Calculated properties

a-In–Ga–Zn–O with cation ratio In:Ga:Zn = 1:3:6, In atom (bonded to 5 O; 3.26 Å from the defect) at an O vacancy (charge +2; the missing O was bonded to 2 Ga and 1 Zn; nearest metals Ga at 1.8 Å, Zn at 1.9 Å, Ga at 2.7 Å, In at 3.1 Å and Zn at 3.1 Å)
functional: HSE06 on r²SCAN geometries
remark: such values missed their lab check, which had only other elements; a learned potential made the glass
quadrupole coupling C_Q of ¹¹⁵In: -181 MHz